Simulation summary

Bi2FeHf3Zr3 (space group P-62m) was studied in HSE06 (remark: doubtful: it includes the strain energy of another functional's geometry), where its formation energy equals -0.2 eV atom⁻¹.